DFT results

interstitial O near the interface of SiO2 on 4H-SiC(11-20), 0.0 Å into the amorphous SiO2 from interface 1, bonded to 3 Si at charge +2, bonded to 2 Si at charge -2 by r²SCAN (remark: one site in one model; the defect moves or rebonds away from this site; the same calculation in HSE06 missed its lab check) => disproportionation energy U_eff for 2 D^q → D^(q+1) + D^(q−1), q = -1 -1.22 eV